1. Ru substituting for one Si atom at a depth of 3.4 Å in Si/Ti-terminated TiSi(210), cell axes ordered b < c < a: r²SCAN+rVV10 on rescaled rev-vdW-DF2 geometries (remark: the same calculation in rev-vdW-DF2 missed its lab check on pure metals) Ru-for-Si substitution energy vs. solid ruthenium and silicon 1.43 eV, segregation energy ΔE_seg referenced to a like site 5.0 Å beneath the surface (negative values favour this site) -0.14 eV
2. Be-doped BP (F-43m, 6.7×10²⁰ cm⁻³, 1.56% of B sites substituted), periodic dopants in charge state q = 0, undoped lattice parameters from r2SCAN, w/o SOC: TASK on r²SCAN geometries (remark: not checked against measurements) hole–dopant scattering potential (rms matrix element × cell volume) for states 0.60 Å⁻¹ apart and 0.33 eV from the band edge 29 eV Å³
3. bare InP(110), Cl atom (bonded to Mo; Cl-Mo 2.42 Å) of intact adsorbed MoO2Cl2, coverage 0.68 per nm²: r²SCAN ΔSCF on r²SCAN+rVV10 geometries (remark: not checked against measurements) initial-state term of ΔEB(Cl 2p3/2) relative to Cl attached to Mo in MoO₂Cl₂ gas -1.46 eV
4. gallium zinc oxide (amorphous, 5 Ga per 1 Zn), O atom (bonded to 2 Ga and 1 Zn; 2.77 Å from the defect) at interstitial H (charge -1; as H on metal; nearest metals Zn at 1.7 Å, Ga at 1.7 Å, Zn at 2.5 Å, Ga at 2.9 Å and Ga at 3.1 Å): DFT (r2SCAN) (remark: not checked against measurements; a learned potential made the glass; usually not the lowest form at this charge; without the cell's charged background, about 0.2 eV higher per unit of positive charge; with the core hole its sign may differ) initial-state O 1s core-level shift (CLS) from the mean O binding energy in the defect-free film 0.20 eV, O 1s BE shift (initial state only, same atom, defective minus pristine) 0.02 eV
5. first intermediate in the aqueous cleavage of the Si-Si bond of Si(OH)3-SiH2SiH3 (a cluster model of silicon) by HF, 3 further explicit waters, etchant at 1 mol/L, associative path; at this point: adduct: ωB97M-V/SMD//B3LYP-D4 Wiberg bond order (WBO) of the silicon–silicon bond to the leaving group 0.86, net atomic charge of the silicon centre from intrinsic atomic orbitals 1.57 e, partial charge on the leaving silicon from intrinsic atomic orbital analysis 0.09 e, Wiberg index of the Si–F bond just formed 0.46
6. 4H-silicon carbide (space group P6₃mc, No. 186), defect pair of a F-for-C substitution and a Sc-for-Si substitution, ground-state structure at each charge state q: hybrid DFT (HSE06) (remark: not checked against measurements) lowest eigenvalue of the elastic dipole tensor in charge state +2, with the Fermi level at the VBM (positive for lattice expansion) 7.2 eV, intermediate principal component of the defect elastic dipole in charge state +2, Fermi energy at the valence-band maximum, positive for a defect that expands the host 19.6 eV, largest eigenvalue of the defect force-dipole tensor at charge +2, with the Fermi level at the valence band edge (positive when the defect expands the lattice) 20.9 eV
7. gaseous SbMe2(NEt2)⁺, doublet, cation of: (diethylamido)dimethylantimony: ωB97X-D3(BJ) zero-point vibrational energy (ZPVE) 5.798 eV
8. molybdenum disilicide (space group I4/mmm, No. 139), Pd diffusion via vacancies, replacing molybdenum, with a molybdenum-site vacancy as its partner: optB86b-vdW on r²SCAN geometries (remark: not checked against measurements; an upper bound; activation energies built on it missed their lab check) barrier to migration parallel to the (001) plane 5.85 eV, upper limit on the migration energy for diffusion in all three dimensions 6.75 eV, peak energy of the highest impurity–vacancy exchange step, measured from the most strongly bound impurity–vacancy pair 4.52 eV
9. reaction NiCp(NO)* → Ni(cyclo[CCHCHCHCH])(NO)* + H* on Al/Ni-terminated NiAl(110) precovered with 4.3 C2H5 per nm², supercell area of 0.94 nm²: harmonic transition-state theory on optB88-vdW//rev-vdW-DF2 (remark: the same calculation in rev-vdW-DF2 missed its lab check on clean surfaces' barriers; the barrier may be too high, as the path starts above the reactants' lowest state; the layer rearranges into a higher form than its reference, and a lower one may exist; may be too fast, as any rise to the separated fragments isn't counted) log10 of the unblocked reaction probability per gas-surface encounter at 300 °C (no blocking by the layer) -6.6
10. gaseous P(NH2)3, name: triaminophosphine: binary-encounter-Bethe (BEB) theory on G0W0 levels//ωB97X-D3(BJ) (remark: not checked against measurements) electron energy at which the ionization cross section peaks 72 eV
11. amorphous indium gallium zinc oxide with an atomic ratio of In:Ga:Zn = 2:1:2, In atom (neighbours O at 2.11, 2.14, 2.20, 2.23 and 2.37 Å; H at 1.92 Å; nearest metal Zn at 2.96 Å; 1.92 Å from the defect) at an O vacancy holding one H (charge -1; as H on metal; the missing O was bonded to 3 In and 1 Ga; nearest metals Ga at 1.8 Å, In at 2.2 Å, In at 2.4 Å, In at 2.5 Å and Ga at 3.4 Å): LAK ΔSCF on r²SCAN geometries (remark: not checked against measurements; a learned potential made the glass; it may ionize in a larger cell; metals trap two of the electrons, and in HSE06 such forms are almost never as stable as charge +1; without the cell's charged background, about 0.2 eV higher per unit of positive charge) In 3d BE shift vs. mean In BE of the defect-free film -0.42 eV
12. α-quartz SiO2 (space group P3221), vacancy of Si next to interstitial H, net spin 1 μB at charge -2 and 0 μB at charge -3, in a metastable form at charge -3: hybrid DFT (HSE06) (remark: one charge is never the lowest (negative U); an unsure charge correction) (-2/-3) level relative to the valence band maximum 5.49 eV, (-2/-3) level's depth below the conduction band minimum 2.33 eV
13. amorphous Al2O3 with 7.2 OH per nm², reaction O-H* + WF6 → O-WF5* + HF (first ligand exchange), 1.11 nm² cell: transition-state theory on rev-vdW-DF2//r²SCAN+rVV10 (remark: r2SCAN+rVV10 missed its lab check on barriers; one patch of a glass that a learned potential made; other bonds change too; the products lie above the transition state) log10 of the rate constant in s⁻¹ from the adsorbed state at 100 °C 8.6, log10 of the rate constant in s⁻¹ from the adsorbed state at 200 °C 9.4, log10 of the rate constant in s⁻¹ from the adsorbed state at 300 °C 9.8, log10 of the rate constant in s⁻¹ from the adsorbed state at 400 °C 10.2
14. Nb on Pd's site in amorphous Pd80Si20, mean over sites: RPBE on r²SCAN geometries (remark: not checked against measurements; a learned potential made the glass; some hops differ from the host atom's; sites were chosen for an easy hop of the host's atom) binding energy to a neighboring Pd vacancy (positive = attractive) -0.13 eV
15. anatase titanium dioxide (space group I4₁/amd, No. 141), defect pair of a Mg-for-Ti substitution and an Y-for-Ti substitution, ground-state structure at each charge state q: DFT (r2SCAN) (remark: the pair may not be bound; not checked against measurements) lowest eigenvalue of the elastic dipole tensor in charge state -3, with the Fermi level at the VBM (positive for lattice expansion) 17.9 eV, intermediate principal component of the defect elastic dipole in charge state -3, Fermi energy at the valence-band maximum, positive for a defect that expands the host 30.8 eV, largest eigenvalue of the defect force-dipole tensor at charge -3, with the Fermi level at the valence band edge (positive when the defect expands the lattice) 32.4 eV
16. reaction SiBrI* → SiI* + Br* on Si-terminated ZrSi₂(021) (axes c < a < b): harmonic transition-state theory on r²SCAN+rVV10//rev-vdW-DF2 (remark: the same calculation in rev-vdW-DF2 missed its lab check on barriers) log₁₀ of the forward rate constant kf (s⁻¹) at 200 °C 9.5, log₁₀ of the forward rate constant kf (s⁻¹) at 300 °C 10.0, log₁₀ of the forward rate constant kf (s⁻¹) at 400 °C 10.3, log10 of the reverse reaction rate per site in s⁻¹ at unit coverages and 300 °C 1.2
17. Ga₂O₃ with an amorphous structure, reaction Ga-O + H2S → Ga-SH + H-O of one molecule with one Ga-O bond, one scissile bond of 1.91 Å selected for a low-lying transition state, with 5 O around the target Ga and 3 Ga around the leaving O, whose other bonds are at 120° and 121° to it: PBE0-D3(BJ) on r²SCAN+rVV10 geometries (remark: the same calculation in r2SCAN+rVV10 missed its lab check on reaction energies; a learned potential made the glass; other bonds change too; the search is unsure in glasses with a metal; the attacked bond doesn't fully break) product-state energy with the free molecule plus empty glass as the zero of energy (negative = more stable) 0.34 eV
18. uncovered (111) face of rhodium, band of the in-plane vibration of H bonded to three Rh (the lower in wavenumber of 2 such; one mode per cell) at the reacting site after the step H2O → OH* + H* (H2O dissociates at a bond to H), 1.0 nm² surface cell: rev-vdW-DF2 (remark: such values missed their lab check in r2SCAN+rVV10; the product may have lower forms) ν̃_harm 714 1/cm
19. exchange reaction WH(CH₃)₅(g) + SiH₄(g) → WH₂(CH₃)₄(g) + SiH₃CH₃(g): transition-state theory with Eckart tunneling on r²SCAN-D4//ωB97X-D3(BJ) (remark: not checked against measurements) log₁₀ of the rate coefficient in cm³ molecule⁻¹ s⁻¹ at 100 °C in the high-pressure limit -19.7, log₁₀ of the rate coefficient in cm³ molecule⁻¹ s⁻¹ at 200 °C in the high-pressure limit -18.6, log₁₀ of the rate coefficient in cm³ molecule⁻¹ s⁻¹ at 300 °C in the high-pressure limit -17.9, log₁₀ of the rate coefficient in cm³ molecule⁻¹ s⁻¹ at 400 °C in the high-pressure limit -17.4
20. uncovered (111) face of copper, O atom (bonded to P, and to Cu of the surface) of intact adsorbed POCl3, surface concentration Γ = 1.14 nm⁻²: RPBE ΔSCF on r²SCAN+rVV10 geometries (remark: its lab check passed, but had no case like this; at best metastable, as a reacted form is lower) O 1s core-level binding energy relative to EF (calibrated against one experimental peak) 531.81 eV
21. added oxygen atom in amorphous Ir₄₅Ta₅₅, in one cell, at the highest saddle of the easiest endless path, with nearby atoms Ta 1.96, Ta 2.00, Ta 2.01, Ir 2.19 Å away, without zero-point energy: RPBE on rescaled r²SCAN geometries (remark: not checked against measurements; the glass itself settled at a site, which makes this unsure; a most stable site has a host atom moved to another place, and a lower one may have been missed; for H in metallic glasses such barriers are mostly above the measured ones; a learned potential made the glass) Ea for diffusion 2.44 eV
22. amorphous indium gallium zinc oxide with an atomic ratio of In:Ga:Zn = 2:1:3, Zn atom (bonded to 4 O; 3.53 Å from the defect) at an O vacancy holding two H (charge 0; as two H on metals; the missing O was bonded to 4 In; nearest metals In at 2.2 Å, In at 2.3 Å, In at 2.4 Å, In at 2.8 Å and Zn at 3.0 Å): HSE06 on r²SCAN geometries (remark: such values missed their lab check; a learned potential made the glass) ⁶⁷Zn quadrupolar coupling constant C_Q 10.7 MHz
23. w-aluminum nitride, defect pair of a Sc-for-Al substitution and a Ti-for-Al substitution, charge 0, spin 1/2, about Cs symmetry, nucleus: Sc with 4 N at 2.03 to 2.09 Å, part of the defect, 3.12 Å from the atom with the most spin: PBEsol on HSE06 geometries Voronoi atomic spin population ρ 0.073 electrons
24. hafnon (hafnium silicate), defect pair of a Ti-for-Hf substitution and an O-site vacancy, charge -1, spin 1/2, about Cs symmetry, nucleus: O with 1 Si at 1.68 Å and 2 Hf at 2.13 to 2.21 Å, 4.47 Å from the atom with the most spin: hybrid DFT (HSE06) principal component of A(¹⁷O) with the smallest absolute value 2.25 MHz, oxygen-17 hyperfine interaction tensor eigenvalue with the middle absolute value 2.36 MHz, oxygen-17 hyperfine interaction tensor eigenvalue farthest from zero 3.38 MHz, core correction A1c to the ¹⁷O Fermi-contact hyperfine coupling -0.33 MHz